Calculated properties

reaction of H2O2 with Si(OH)3(GeH3) in water to give H2O and Si(OH)3(OGeH3), undissociated solutes at 1 mol L⁻¹ in pure water, no explicit solvent molecules by ωB97M-V/SMD//B3LYP-D4 (remark: checked against only a few measurements) -> Δ_rG(25 °C) -469.8 kJ/mol, reaction electronic energy -487.4 kJ/mol
amorphous In-Zn oxide (In:Zn = 1:5), In atom (bonded to 5 O at 2.12 to 2.24 Å), defect-free, quenched sample 1 by HSE06 on r2SCAN geometries (remark: such values missed their lab check, which had only other elements; a learned potential made the glass) -> ¹¹⁵In quadrupole coupling C_Q (eQV_zz/h) -167 MHz
SiCl3I(a) → SiCl2I(a) + Cl(a) on the Si-terminated (10-12) face of TaSi2 by RPBE//rev-vdW-DF2 (remark: the reactant is unbound in this method, so this means little) -> forward activation barrier from the adsorbed reactant 0.69 eV
planar-constrained hexagonal h-Al0.75Sc0.25N with 16.7% of the cations replaced by La, pinned to the wurtzite polymorph's (0001) surface mesh, biaxial in-plane strain of 0%, cation disorder from a single Al28Sc12La8N48 SQS by PBEsol (remark: not checked against measurements) -> energy above the wurtzite film 271.1 meV per formula unit
rutile TiO2 with 2 Er for Ti and 1 O vacancy in 8 formula units, lowest arrangement found, stress-free, space group Imm2, the ideal rutile cell's axes a ≤ b, single domain at 0 K and fixed strain by r2SCAN+rVV10 with PBEsol's Born charges and ε∞ (remark: this method missed its lab check; undoped rutile TiO2 comes out much too soft) -> large-signal ε_r (E ∥ c, ±1 MV/cm) 41.3, field-induced polarization at 1 MV/cm along the c axis 3.57 μC/cm2, stored energy density U under an electric field of 1 MV/cm along c 1.77 J/cm³
the gas-phase dissociative electron attachment e⁻ + CdF2 → CdF + F⁻ by ωB97M-V//ωB97X-D3(BJ) (remark: not checked against measurements) -> 0 K thermochemical limit for the reaction 1.15 eV
pristine TiN (100) facet, surface Ti atom (bonded to 5 N, and to O of the adsorbate; 0.2 Å above the adsorbate-free surface's top heavy atom) beside intact adsorbed OH, adsorbate coverage of 0.86 per nm² by RPBE ΔSCF on r2SCAN+rVV10 geometries (remark: its lab check passed, but had no case like this; its calibration, in a metal, may not carry over) -> Ti 2p3/2 core-level binding energy relative to E_F (calibrated against one experimental peak) 455.50 eV
bare β-Si3N4(0001), O atom (in OH; bonded to H, and to Si of the surface; donating an H bond to N) of reacted acetic acid (split into C2H3O (on N and Si) and OH (on Si)), coverage 0.67 per nm² by r2SCAN on r2SCAN+rVV10 geometries (remark: the surface is metastable, as it has a lower form; other products may be lower) -> ground-state Bader charge of O -1.49 e, atoms-in-molecules (AIM) charge on O with the core vacancy present and its charge counted -0.87 e, core-hole-induced increase in the adsorbate's Bader electron count (overestimates CT) 0.23
c-silicon, substitutional B next to interstitial F, charge 0, atom: F with 2 Si at 1.74 to 1.77 Å, part of the defect by r2SCAN ΔSCF (remark: such values missed their lab check, which had only other elements; one k-point can split like atoms by about 0.3 eV) -> ΔE_B(F 1s) relative to F_i (q = +1) -0.39 eV, initial-state component of the F 1s XPS chemical shift, referenced to the fluorine interstitial in the +1 charge state -0.42 eV, final-state component of the F 1s CLS (vs. F_i with q = +1) 0.03 eV
alpha-quartz SiO2(0001) bearing 9.7 geminal silanol groups per square nanometer, N atom (in C12H31N4W; bonded to H, 2 C and W; donating an H bond to O) of reacted W(NtBu)2(NMe2)2 (turned into C12H31N4W (with H from the slab, on O)), adsorbate coverage of 0.70 per nm² by r2SCAN ΔSCF on r2SCAN+rVV10 geometries (remark: its lab check passed, but had no case like this; other products may be lower) -> binding energy E_b of the nitrogen 1s level with respect to the vacuum level of the surface without adsorbates (calibrated to one measured line) 405.18 eV
Sb–Te pair (neutral atoms, isolated), lowest state found, E_int/V_nn, with V_nn the nuclear repulsion energy by scalar-relativistic r2SCAN (remark: not checked against measurements) -> screening function at an interatomic distance of 0.35 Å 0.0884, screening function at an interatomic distance of 0.4 Å 0.0707, screening function at an interatomic distance of 0.45 Å 0.0577, screening function at an interatomic distance of 0.5 Å 0.0475, screening function at an interatomic distance of 0.6 Å 0.0322, screening function at an interatomic distance of 0.7 Å 0.0221
wurtzite GaN alloyed with Nd at 16.7% of the cation sites, zero external stress, random alloy modelled by one Ga40Nd8N48 SQS by r²SCAN (remark: not checked against measurements) -> c-axis longitudinal acoustic velocity with piezoelectric stiffening 6.84 km s⁻¹